Calculated properties

We ran HISS on a (11-20)-oriented surface of Cu2KNaTe2 (space group P-3m1) (slab thickness = 6.6 Å) (remark: doubtful: it includes the strain energy of another functional's geometry) and found that its specific surface energy is 0.4 J/m^2. We ran HSE06 on Cu2HfSSe2 (space group C2/m) and found that its theoretical band gap Eg is 1.5 eV. When a thin (001)-oriented layer of CsNaS2Zn (approximately 8 Å thick, indexed in the ordered unit cell, with Te on the outermost S sites) is calculated with HSE06, the conduction band minimum below the vacuum level is 2.6 eV. When Ag4In5 (space group C2/m) is calculated with PBEsol, the shortest interatomic contact is 2.813 Å. We ran PBEsol on Au5Co2Ni6Pd (space group C2) and found that its average distance d_avg from Pd to the 12 nearest atoms is 2.766 Å and its average distance d_avg from Au to the 12 nearest atoms is 2.722 Å. We ran HSE06 on a Cd substitutional on Al (next to 3 Ga, 2 Ge and 5 W) in Al3GaGe2W3 (space group C2) (1 out of 9) and found that its electronic DOS in a window of about ±0.4 eV centered on the Fermi energy is 0.221 states/eV per atom. When Br4I2Rb2Te (space group I4/m) is calculated with TASK, the harmonic average of the effective mass of holes over crystal directions is 1.258 m0. We ran HSE06 on a (0 1 0)-oriented surface of FeNiSe4 (space group P21/c) (slab thickness = 11.6 Å) (remark: doubtful: the run may have ended in a false, metastable or unconverged electronic or spin state) and found that its highest spin moment of any atom is 1.361 Bohr magnetons. When C2Hf2NTa (space group P3m1) is calculated with LDA (VWN), the electronic DOS in a window of about ±0.2 eV centered on the Fermi energy is 0.270 states/eV per atom. We ran r2SCAN on a (0 0 1)-oriented surface of HfN4Ti4 (space group I4/m) (slab thickness = 6.3 Å) and found that its mean nearest-neighbor separation is 2.057 Å, its film thickness (nucleus to nucleus) is 4.439 Å and its shortest interatomic contact is 1.998 Å. We ran SevenNet-0 (machine-learned potential) on CrMg2N4Sr (space group Pmn21) (remark: without LO-TO splitting) and found that its ω_max(Γ) is 827 cm⁻¹. When the (100) surface of Sc2ZnAl2 (space group P4/mbm) (13.1 Å film) is calculated with HSE12s, the work function φ is 3.5 eV.